With DFT-HSE06, we obtain for hexagonal Ba2Zn2SiPb (space group P-6m2) a calculated E_g of 0.00 eV.
Calculations on monoclinic SnSi3 (space group P2/m) with TASK yield a calculated E_g of 0.55 eV.
With DD-RSH-CAM, we obtain for Ca3ZnO4 (space group Cmmm) (-2.4% uniaxial strain along [001]) a calculated E_g of 6.12 eV.
Calculations on tetragonal NbNi2Cu (space group P4/mmm) (on the lattice of NbIr2Cu) with DFT-HSE06 yield a calculated E_g of 0.00 eV.
Calculations on tetragonal ZnTaN2 (space group P4/mmm) (on the lattice of MgTaN2) with LDA (VWN) yield a calculated E_g of 0.00 eV.
With DFT-PBEsol, we obtain for trigonal Mo3IrRuAl3 (space group P3m1) a calculated E_g of 0.00 eV.
With HISS, we obtain for Zr2AuAg (space group P4/mmm) (on the lattice of Zr2AuZn) a calculated E_g of 0.00 eV.
With GLLB-SC, we obtain for cubic strontium aluminum niobate (space group Fm-3m) (+2% biaxial strain in the (001) plane) a calculated E_g of 5.28 eV.
Calculations on trigonal Ti6Al2O (space group P-3m1) (on the lattice of Ti6In2O) with DFT (LDA) yield a calculated E_g of 0.00 eV.
Calculations on tetragonal SrGaP (space group P4/nmm) (on the lattice of SrSnP) with OFR2 yield a calculated E_g of 0.00 eV.
Calculations on orthorhombic Ga3AlP3Sb (space group Amm2) with M08-HX yield a calculated E_g of 3.14 eV.
Calculations on cubic HfPtNiAl (space group F-43m) with DFT-HSE06 yield a calculated E_g of 0.00 eV.